Calculations on a neutral missing Ta atom (v_{Ta}) in TiTaNb₂N₄ (space group P3m1, no. 156) (calculated in a cell of 32 atoms) with r²SCAN yield a mean outward relaxation of the nearest neighbours around the defect of 0.089 Å and a maximum atomic displacement in the host lattice of 0.215 Å. With GGA-PBEsol, we obtain for a neutral missing S atom (v_{S}) (site 2 of 3) in 6H-zinc sulphide (calculated in a cell of 36 atoms) a mean outward relaxation of the nearest neighbours around the defect of -0.271 Å and a maximum atomic displacement in the host lattice of 0.537 Å. With GGA-PBE, we obtain for a neutral missing P atom (v_{P}) (site 6 of 6) in InGa₃Al₂P₆ (space group P1, no. 1) (calculated in a cell of 24 atoms) a mean outward relaxation of the nearest neighbours around the defect of -0.070 Å and a maximum atomic displacement in the host lattice of 0.229 Å. Calculations on a neutral missing O atom (v_{O}) (site 2 of 2) in hollandite-type KIr₄O₈ (space group I4/m, no. 87) (calculated in a cell of 26 atoms) with GGA-PBE yield a mean outward relaxation of the nearest neighbours around the defect of -0.118 Å and a maximum atomic displacement in the host lattice of 0.184 Å.